Calculations on calcium zirconium oxide in R-3, #148 with r2SCAN meta-GGA yield a mean onsite force constant of the calcium atoms of 138 N/m, a mean onsite force constant of the zirconium atoms of 382 N/m and a mean onsite force constant of the oxygen atoms of 182 N/m.
Calculations on RuO2F in Pnna, #52 with r2SCAN meta-GGA yield a mean onsite force constant of the ruthenium atoms of 564 N/m, a mean onsite force constant of the oxygen atoms of 229 N/m and a mean onsite force constant of the fluorine atoms of 124 N/m.
Calculations on ordered CdSn0.5Ge0.5As2 in I-4, #82 with r2SCAN+rVV10 yield a mean onsite force constant of the cadmium atoms of 90 N/m, a mean onsite force constant of the tin atoms of 166 N/m, a mean onsite force constant of the germanium atoms of 177 N/m and a mean onsite force constant of the arsenic atoms of 151 N/m.
Calculations on BaSi6N8 in Imm2, #44 with r2SCAN meta-GGA yield a mean onsite force constant of the barium atoms of 76 N/m, a mean onsite force constant of the silicon atoms of 549 N/m and a mean onsite force constant of the nitrogen atoms of 417 N/m.
Calculations on Zn2VO3(PO4) in Cm with r2SCAN meta-GGA yield a mean onsite force constant of the zinc atoms of 131 N/m, a mean onsite force constant of the vanadium atoms of 734 N/m, a mean onsite force constant of the phosphorus atoms of 953 N/m and a mean onsite force constant of the oxygen atoms of 301 N/m.
Calculations on orthorhombic praseodymium gallate with r2SCAN meta-GGA yield a mean onsite force constant of the praseodymium atoms of 208 N/m, a mean onsite force constant of the gallium atoms of 276 N/m and a mean onsite force constant of the oxygen atoms of 182 N/m.
With r2SCAN+rVV10, we obtain for Ba2CaGa2As4 in C2/m, #12 a mean onsite force constant of the barium atoms of 57 N/m, a mean onsite force constant of the calcium atoms of 79 N/m, a mean onsite force constant of the gallium atoms of 111 N/m and a mean onsite force constant of the arsenic atoms of 100 N/m.
Calculations on NaScAs2O7 in C2, #5 with r2SCAN meta-GGA yield a mean onsite force constant of the sodium atoms of 60 N/m, a mean onsite force constant of the scandium atoms of 254 N/m, a mean onsite force constant of the arsenic atoms of 788 N/m and a mean onsite force constant of the oxygen atoms of 279 N/m.
Calculations on tungsten telluride in Pmn21, #31 with r2SCAN+rVV10 yield a mean onsite force constant of the tungsten atoms of 276 N/m and a mean onsite force constant of the tellurium atoms of 148 N/m.
Calculations on titanite-type CaSi2O5 in C2/c with r2SCAN meta-GGA yield a mean onsite force constant of the calcium atoms of 170 N/m, a mean onsite force constant of the silicon atoms of 595 N/m and a mean onsite force constant of the oxygen atoms of 334 N/m.
Calculations on ordered BaGe0.5Si1.5O5 in P21, #4 with r2SCAN meta-GGA yield a mean onsite force constant of the barium atoms of 86 N/m, a mean onsite force constant of the germanium atoms of 630 N/m, a mean onsite force constant of the silicon atoms of 760 N/m and a mean onsite force constant of the oxygen atoms of 324 N/m.
With r2SCAN meta-GGA, we obtain for La2MgPtO6 in R-3, #148 a mean onsite force constant of the lanthanum atoms of 171 N/m, a mean onsite force constant of the magnesium atoms of 191 N/m, a mean onsite force constant of the platinum atoms of 710 N/m and a mean onsite force constant of the oxygen atoms of 190 N/m.
Calculations on Cu3AsSeS3 in Cm, #8 with r2SCAN meta-GGA yield a mean onsite force constant of the copper atoms of 70 N/m, a mean onsite force constant of the arsenic atoms of 187 N/m, a mean onsite force constant of the selenium atoms of 125 N/m and a mean onsite force constant of the sulfur atoms of 131 N/m.
Calculations on alpha-PbO2-type germania with r2SCAN meta-GGA yield a mean onsite force constant of the germanium atoms of 428 N/m and a mean onsite force constant of the oxygen atoms of 303 N/m.
Calculations on monoclinic barium carbonate in P21/m, #11 with r2SCAN meta-GGA yield a mean onsite force constant of the barium atoms of 102 N/m, a mean onsite force constant of the carbon atoms of 875 N/m and a mean onsite force constant of the oxygen atoms of 366 N/m.
Calculations on YTiGe in I4/mmm with r2SCAN meta-GGA yield a mean onsite force constant of the yttrium atoms of 112 N/m, a mean onsite force constant of the titanium atoms of 111 N/m and a mean onsite force constant of the germanium atoms of 118 N/m.
Calculations on low cristobalite (silicon dioxide) with r2SCAN meta-GGA yield a mean onsite force constant of the silicon atoms of 795 N/m and a mean onsite force constant of the oxygen atoms of 419 N/m.
Calculations on HfBeSi in P63/mmc, #194 with r2SCAN meta-GGA yield a mean onsite force constant of the hafnium atoms of 201 N/m, a mean onsite force constant of the beryllium atoms of 178 N/m and a mean onsite force constant of the silicon atoms of 239 N/m.
Calculations on CoTaTe2 in P3m1, #156 with r2SCAN+rVV10 yield a mean onsite force constant of the cobalt atoms of 217 N/m, a mean onsite force constant of the tantalum atoms of 237 N/m and a mean onsite force constant of the tellurium atoms of 140 N/m.
Calculations on InSnSe in P-3m1 with r2SCAN+rVV10 yield a mean onsite force constant of the indium atoms of 103 N/m, a mean onsite force constant of the tin atoms of 161 N/m and a mean onsite force constant of the selenium atoms of 85 N/m.
Calculations on Cu2FeInSe4 in I-42m, #121 with r2SCAN meta-GGA yield a mean onsite force constant of the copper atoms of 66 N/m, a mean onsite force constant of the iron atoms of 137 N/m, a mean onsite force constant of the indium atoms of 126 N/m and a mean onsite force constant of the selenium atoms of 130 N/m.
With r2SCAN meta-GGA, we obtain for ZnInGaSe2S2 in C2, #5 a mean onsite force constant of the zinc atoms of 99 N/m, a mean onsite force constant of the indium atoms of 151 N/m, a mean onsite force constant of the gallium atoms of 172 N/m, a mean onsite force constant of the selenium atoms of 132 N/m and a mean onsite force constant of the sulfur atoms of 138 N/m.
Calculations on MgNiPdF6 in P42nm, #102 with r2SCAN+U yield a mean onsite force constant of the magnesium atoms of 177 N/m, a mean onsite force constant of the nickel atoms of 227 N/m, a mean onsite force constant of the palladium atoms of 244 N/m and a mean onsite force constant of the fluorine atoms of 120 N/m.
Calculations on Y2SiO4S in Pbcm, #57 with r2SCAN meta-GGA yield a mean onsite force constant of the yttrium atoms of 189 N/m, a mean onsite force constant of the silicon atoms of 746 N/m, a mean onsite force constant of the oxygen atoms of 284 N/m and a mean onsite force constant of the sulfur atoms of 110 N/m.